PET-OMat-S (machine-learned potential) gives RuPd3Co2Si3 (Amm2) a ΔE_f of -0.48 eV/atom.